## InGaO3 in Cm, +3% uniaxial strain along [010]
PBEsol results
distance from Ga to its farthest first-shell neighbor: 2.121 Å
average Poisson strain: -0.776 %

## CoAlO$_3$ in R$\bar{3}$
PBE results
remark: doubtful
calculated direct gap E$_g$,dir: 1.302 eV

## B2 KCl, on the lattice of TlCl
PBE results
calculated energy band gap: 4.66 eV
measured: unstrained KCl (rock salt, Fm-3m): band gap 8.7 eV (mostly low-temperature values)

## Sn3GeS8, sheet, +3% uniaxial strain along a shortest lattice vector
HSE06 results
electron affinity χ: 5.35 eV

## Sn$_3$SeTe$_2$ in P$\bar{3}$m1
r²SCAN results
volume: 30.4 Å3/atom

## ordered Ge$_{0.5}$Si$_{0.5}$O$_2$ in Fmmm
r²SCAN results
distance from O to its farthest first-shell neighbor: 1.722 Å

## VW$_7$N$_8$ in P3m1
optB88-vdW results
remark: doubtful: it includes the strain energy of another functional's geometry
ΔE$_f$: -0.68 eV per atom

## ordered Ga$_{0.5}$Al$_{0.5}$As in P$\bar{4}$m2
HSEsol results
remark: doubtful: the step to a band edge, which was taken from another method's bands, may not hold here
calculated energy band gap: 1.92 eV